At the LC-ωPBE level, a Ga dangling bond (backed by two As and one O) near the interface of Al2O3 on Ga-terminated GaAs(001) (0.5 Å into the GaAs from interface 2, the lower cation-terminated (001) face of GaAs against Al2O3, total charge 0, reaction: Ga• + H2 → Ga-H + H) (remark: one path at one site in one model; the released atom ends up bonded, not free; not checked against measurements) shows a forward reaction barrier of 0.65 eV, a reverse energy barrier of 1.00 eV and a ΔE_rxn of -0.35 eV.
According to r²SCAN, an In atom (neighbours O at 2.11, 2.17, 2.18, 2.19, 2.21 and 2.23 Å; nearest metal Zn at 2.88 Å; 3.48 Å from the defect) at an O vacancy holding one H (charge 0; as H on metal; the missing O was bonded to 2 In and 2 Zn; nearest metals Zn at 1.9 Å, In at 2.0 Å, Zn at 2.0 Å, In at 2.5 Å and In at 3.5 Å) in amorphous In-Ga-Zn oxide (In:Ga:Zn = 2:1:3) (remark: a learned potential made the glass; it may ionize in a larger cell; this form is never the stable one in HSE06) has a s-like net spin within the atom's PAW radius of 0.002 electrons, a spin-up minus spin-down p occupancy of the atom's PAW sphere of 0.000 electrons and a local d spin magnetization in the PAW sphere of 0.000 electrons.
According to ωB97M-V//ωB97X-D3(BJ), the dissociation of gas-phase OsH3⁺ into OsH2⁺ and H (remark: not checked against measurements) has a reaction energy for dissociation at 0 K of 2.86 eV.
According to r²SCAN, wurtzite GaN doped with Sc (25% of all cation sites), with the dopants restricted to alternating c-planes (stress-free, Ga36Sc12N48 cell) (remark: the same calculation in HSE06 missed its lab check) has a computed band gap Eg (counting any defect levels) of 2.68 eV.
At the binary-encounter-Bethe (BEB) theory on Hartree-Fock orbitals with an ωB97M-V threshold level, gaseous PH(SiH3) (name: hydrido(silyl)phosphorus) (remark: not checked against measurements) shows a peak electron-impact TICS of 8.81 Å² and a position of the maximum in the electron ionisation cross-section of 57 eV.
At the transition-state theory on r²SCAN+rVV10 level, the reaction O-H* + MoO2Cl2 → O-MoO2Cl* + HCl at a full inhibitor layer of butanethiol (bound by BuSH + OH* → C4H9S* + H2O; 3.1 per nm²), less one molecule per cell, on amorphous Ta2O5 with 4.7 OH per 100 Å² of surface (1.27 nm² cell, gas at 10 Pa) (remark: not checked against measurements; an unconfirmed saddle; one patch of a glass that a learned potential made; the separated products may be too high; the slab has a lower form; with estimated vibrations) shows a log10 of the net turnover frequency in s⁻¹ at 250 °C, neglecting competing reactions of 3.5, a log10 of the net turnover frequency in s⁻¹ at 400 °C, neglecting competing reactions of 2.7 and a log10 of the net turnover frequency in s⁻¹ at 550 °C, neglecting competing reactions of 2.2.
According to HSE06 on r²SCAN geometries, an O atom (bonded to 4 In; to 3 In and 1 Zn without the defect; 2.35 Å from the defect) at an O vacancy holding one H (charge -1; as H on metal; the missing O was bonded to 3 In and 1 Zn; nearest metals Ga at 1.7 Å, In at 1.7 Å, In at 2.5 Å, In at 2.9 Å and Zn at 3.2 Å) in non-crystalline In–Ga–Zn oxide with [In]:[Ga]:[Zn] = 4:1:1 (remark: such values missed their lab check; a learned potential made the glass; metals trap two of the electrons, and in HSE06 such forms are almost never as stable as charge +1) has a C_Q(¹⁷O) of -2.36 MHz.
According to ωB97X-D3(BJ), the transition state for the gas-phase addition reaction MoOF4 + N2H4 → Mo(NH2NH)(OH)F4 (singlet path) has an interatomic distance R(H-N) of the cleaving bond of 1.33 Å, a MBO of the breaking H–N bond of 0.37, a bond-forming Mo···N distance of 2.15 Å, a Mayer bond order of the developing molybdenum–nitrogen bond of 1.29, a bond-forming H···O distance of 1.19 Å and a Mayer bond order of the developing hydrogen–oxygen bond of 0.53.
According to ωB97M-V//ωB97X-D3(BJ), the gas-phase dissociation SnCl2(NEt2)⁺ (in loosely held pieces) → SnCl2 + NEt2⁺ (rearranged) (remark: not checked against measurements) has a reaction energy for dissociation at 0 K of 0.14 eV.
At the rev-vdW-DF2 level, NMe3 adsorbed on bare TiN(100) (coverage 0.86 per nm², intact) shows a shortest N_ads–Ti_surf bond distance of 2.48 Å.
At the r²SCAN level, vacancy-compensated Gd-doped Pca2₁ HfO2, Gd on 6.25% of cation sites and vacancies on 1.56% of O sites ((001) film at 0% biaxial strain, one quasi-random Hf30Gd2O63 cell, single domain, axis 1 the long one and 3 along the polarization as counted from fluorite) (remark: not checked against measurements) shows an elastic modulus C44 of 90 GPa, an elastic modulus C55 of 80 GPa and an elastic modulus C66 of 119 GPa.
According to transition-state theory on r²SCAN+rVV10, dicarbonyl(methylcyclopentadienyl)(nitrosyl)molybdenum adsorbed on a full inhibitor layer of acetylacetone (enol) (bound by Hacac → C5H7O2* + ½ H2; 2.7 per nm²), less one molecule per cell, on clean W(110) (1.48 nm² cell, gas at 10 Pa) (remark: not checked against measurements; the adsorbed molecule has taken so much charge that it has all but reacted; with estimated vibrations) has a lg θeq for molecular adsorption at 250 °C, with no reactions considered of 0.0.
At the optB88-vdW//r²SCAN+rVV10 level, the reaction MoO2Cl2 → MoO2Cl* + Cl* at a full inhibitor layer of methanethiol (bound by MeSH → CH3S* + ½ H2; 7.8 per nm²) on clean Mo(110) (1.54 nm² cell) (remark: not checked against measurements; an inhibitor lifts off the surface, over an unknown barrier; an unconfirmed saddle; includes a rearrangement of the surface; the inhibitors move aside, over an unknown barrier) shows a ΔETS (vs. separated reactants) of -0.35 eV.
According to HSE, Ni at a substitutional site (NiC) in cubic diamond (C) (in its lowest form at each charge) has a one third of the trace of the isotropic elastic dipole tensor, Tr(P)/3, in the -1 charge state with the Fermi energy at the valence-band edge (positive if the defect expands the lattice) of 26.0 eV.
At the transition-state theory with Eckart tunneling on r²SCAN-D4//ωB97X-D3(BJ) level, the addition reaction MoO2Br2 + H2O → MoO(OH)2Br2 in the gas phase (remark: not checked against measurements; may be far slower at low pressure) shows a common logarithm of the high-pressure limiting rate coefficient in cm³ molecule⁻¹ s⁻¹ at 100 °C of -21.5, a common logarithm of the high-pressure limiting rate coefficient in cm³ molecule⁻¹ s⁻¹ at 200 °C of -20.0, a common logarithm of the high-pressure limiting rate coefficient in cm³ molecule⁻¹ s⁻¹ at 300 °C of -18.9 and a common logarithm of the high-pressure limiting rate coefficient in cm³ molecule⁻¹ s⁻¹ at 400 °C of -18.1.
At the HSE06 on r²SCAN+rVV10 geometries level, the α-PbO2-type polymorph of TiO2 with 1 B-for-Ti and 1 F-for-O substitutions in 8 f.u. (lowest arrangement found, stress-free, space group P1) (remark: not checked against measurements; the α-PbO2-type cell's phonons weren't tested) shows a computed band gap Eg of 4.18 eV.
At the r²SCAN+rVV10 level, Si:HfO2, tetragonal P42/nmc, 12.5% cation-site substitution, dopants ordered into adjacent cation planes in turn perpendicular to the polar-phase c axis (stress-free, Hf28Si4O64 cell) (remark: the tetragonal cell is distorted, and is tetragonal only on average) shows a crystal volume per cation-sublattice site of 32.51 Å³.
According to r²SCAN+rVV10//rev-vdW-DF2, c-[C(CH(CH3)2)CH2CH2C(CH3)CHCH] adsorbed on Ru(10-15) (remark: the same calculation in rev-vdW-DF2 missed its lab check) has an adsorbate binding energy (negative = attractive) of -3.80 eV and a formation energy referenced to gas-phase CH4 and H2 of 6.03 eV.
According to r²SCAN, a Ge dangling bond (backed by two Si and one Ge) with added H near the interface of SiO2 on relaxed Si0.25Ge0.75(001) (0.9 Å into the Si0.25Ge0.75 from interface 1) (remark: one site in one model; a lower structure may be missing; the same calculation in HSE06 missed its lab check) has a binding energy (positive if bound) relative to interstitial H 8.6 Å into the Si0.25Ge0.75 (Fermi level at the VBM of Si0.25Ge0.75) of 2.24 eV, a binding energy (positive if bound) relative to interstitial H 8.6 Å into the Si0.25Ge0.75 (Fermi level at mid-gap of Si0.25Ge0.75) of 2.12 eV and a binding energy (positive if bound) relative to interstitial H 8.6 Å into the Si0.25Ge0.75 (Fermi level at the CBM of Si0.25Ge0.75) of 1.64 eV.
According to HSE, the N–vacancy complex (NO–VO) in monoclinic ZrO2 (charge 0, spin 1/2, on the O site with 4 Zr at a mean 2.21 Å and the O site with 3 Zr at a mean 2.09 Å, about C1 symmetry, nucleus: Zr with 5 O at 2.09 to 2.18 Å and 1 N at 2.12 Å, 4.14 Å from the atom with the most spin) (remark: hardly checked against measurements for such a metal; much of the isotropic part may be the PAW potential's error; the isotropic part is numerically unsure by about 3 MHz; the orbital term is left out, and may be large; the isotropic part lacks core polarization) has an isotropic ⁹¹Zr HFCC of -32.0 MHz.
According to r²SCAN ΔSCF on r²SCAN+rVV10 geometries, an N atom (in C4H11N2, which has no bond to the surface; bonded to H and 2 C; donating an H bond to O; N-C 1.32 to 1.45 Å) of reacted N,N'-dimethylacetamidine (turned into C4H11N2 (with H from the slab, with no bond to the surface)) on silanol-terminated SiO2 (α-cristobalite, (101) face) with 4.9 single ≡Si–OH sites per nm² (coverage 0.61 per nm²) (remark: not checked against measurements; other products may be lower) has a core-level N 1s binding-energy shift (relative to N bonded to H and 2 C in gaseous HMe-amd) of 1.20 eV, an initial-state part of the N 1s shift (relative to N bonded to H and 2 C in gaseous HMe-amd) of 2.02 eV and a final-state (screening) part of the N 1s shift (relative to N bonded to H and 2 C in gaseous HMe-amd) of -0.82 eV.
At the HSE level, vacancy-compensated Eu-doped Pca2₁ Hf0.5Zr0.5O2, Eu on 6.25% of cation sites and vacancies on 1.56% of O sites (stress-free, one quasi-random Hf15Zr15Eu2O63 cell) (remark: not checked against measurements) shows a unit-cell edge length a of 5.277 Å, a unit-cell edge b of 5.067 Å and a c of 5.106 Å.
At the r²SCAN+rVV10 level, a short-circuited capacitor of tetragonal P4mm KNbO3(001) with TiN(001) electrodes (17 cation planes thick, ending in KO, rock-salt TiN strained to fit the film, abrupt single-domain model, polarity named as it started) (remark: not checked against measurements) shows a bulk-averaged out-of-plane polar cation–anion offset Δz_bulk of 0.14 Å.
According to r²SCAN+rVV10, the etch step (*O)(*Si)(*SiH)SiF + HF(g) → (*Si)(*SiH)SiF2···*OH (HF adding across the Si-O back bond; O inserted in one of its back bonds) on H-terminated Si(100)-(2×1) (one H per dimer atom) (1.18 nm² cell) has a Δμ⊥ per cell (initial surface → TS, outward positive) of -0.13 e Å, a Hirshfeld (stockholder) charge of the reacting silicon atom in the activated complex of 0.33 e, a Hirshfeld (stockholder) charge of the reacting oxygen atom in the activated complex of -0.21 e, a Hirshfeld (stockholder) charge of the reacting fluorine atom in the activated complex of -0.21 e, a Hirshfeld (stockholder) charge of the reacting hydrogen atom in the activated complex of 0.12 e and a change in the slab's outward dipole per simulation cell from the unreacted surface to the products before desorption of -0.05 e Å.
At the ωB97X-D3(BJ) level, gas-phase ligand exchange between Ga(C2H5)3 and SiH2Cl2 to form Ga(C2H5)2Cl and SiH2ClCH2CH3 shows a Ga-Cl distance (new bond, first product) of 2.17 Å, a Ga–Cl Mayer bond order in the first product (new bond) of 1.03, a Hirshfeld atomic charge of gallium in product 1 of 0.51 e, a Si–C internuclear separation for the new bond in the second-listed product of 1.86 Å, a Si-C Mayer BO (bond formed, product 2) of 1.08 and a Hirshfeld partial charge q(Si) in the second product of 0.34 e.
According to DD-PBE0 on HSE06 geometries, Pt incorporated on the Si sublattice (PtSi) in β-Si3N4 in P6_3/m (charge -3, spin 1/2, about C1 symmetry, nucleus: N with 3 Si at 1.72 to 1.77 Å, 3.13 Å from the atom with the most spin) has an a_iso(¹⁴N) of 7.30 MHz, a nitrogen-14 anisotropic hyperfine parameter (A∥ − a)/2 of 1.58 MHz, a ¹⁴N quadrupole coupling constant e²qQ/h of -2.27 MHz and a Voronoi spin population of the atom of 0.038 electrons.
According to HSE, Fe incorporated on the Al sublattice (FeAl) in sapphire (Al2O3) (charge +1, spin 1, about C1 symmetry, nucleus: O with 1 Fe at 1.84 Å and 3 Al at 1.90 to 2.05 Å, 1.84 Å from the atom with the most spin) has a ¹⁷O A-tensor eigenvalue of smallest magnitude of -3.15 MHz, an oxygen-17 hyperfine interaction tensor eigenvalue with the middle absolute value of 9.31 MHz, an oxygen-17 hyperfine interaction tensor eigenvalue farthest from zero of -11.5 MHz and a core contribution to the ¹⁷O Fermi contact term of 1.75 MHz.
According to HSE06 on r²SCAN+rVV10 geometries, wurtzite Al0.75Sc0.25N containing 16.7 at.% yttrium relative to total cations ((0001) film at +1% biaxial strain, one quasi-random Al28Sc12Y8N48 cell, lowest unconstrained path found for polarization reversal in 48 formula units) (remark: not checked against measurements) has a polarization reversal barrier of 40.3 meV per formula unit.
According to HSE06 on r²SCAN geometries, an O atom (bonded to 2 Ga and 1 Zn; 3.36 Å from the defect) at an O vacancy holding one H (charge +1; as H on metal; the missing O was bonded to 1 Ga and 3 Zn; nearest metals Zn at 1.7 Å, Zn at 1.9 Å, Zn at 2.1 Å, Ga at 2.7 Å and In at 3.5 Å) in non-crystalline In–Ga–Zn oxide with [In]:[Ga]:[Zn] = 1:2:1 (remark: such values missed their lab check; a learned potential made the glass) has a C_Q(¹⁷O) of 5.50 MHz.
At the r²SCAN on r²SCAN+rVV10 geometries level, the reaction Si-CH3 + NH3 → Si-NH2 + CH4 of one molecule with one Si-CH3 bond in a-SiC:H with 42 at.% H (modeled as Si40C44H60) (lowest found in a search over such bonds) (remark: the same calculation in r2SCAN+rVV10 missed its lab check on reaction energies; the glass is a bond-switching model) shows a reaction energy ΔE (from the isolated molecule and bare glass, byproduct released as gas, negative if favorable) of -0.88 eV.
According to ωB97M(2)//PBE0-D3(BJ), the gas-phase reaction AlEt3(SMe2) → AlEt3 + Me2S (remark: this method missed its lab check) has an enthalpy of bond dissociation at 298 K of 72.7 kJ mol⁻¹.
According to r²SCAN+rVV10//rev-vdW-DF2, the decomposition of chemisorbed or physisorbed RhF4 to surface-bound RhF3 and F on Al/Rh-terminated RhAl(110) (remark: the same calculation in rev-vdW-DF2 missed its lab check; further bonds break past the saddle; the top lies below the separated reactants or products) has a forward barrier Ea,fwd, referenced to the adsorbed reactant of 0.35 eV.